First-principles data

Within r²SCAN+rVV10, a freestanding (001)-oriented Hf$_{0.5}$Zr$_{0.5}$O$_2$ thin film 6 cation layers thick, cut from the ferroelectric orthorhombic Pca2_1 phase (polar axis c, Hf and Zr in alternate planes, 1×2 cell, with 2 × (OH⁻ added on the positive face and H⁺ added on the negative face), doped with 1 N for O and 1 F for O per 53 Å² cell, dopants in the outermost cation layer at the polarization's positive face) (remark: not checked against measurements; includes a lasting rearrangement of the host) is found to have a mean number of cations bound to F of 2, a mean bond length of F of 2.200 Å, a mean Bader charge of F of -0.78 e, a mean number of cations bound to NH2 of 2, a mean bond length of NH2 of 2.28 Å and a mean Bader charge of NH2 of -0.61 e.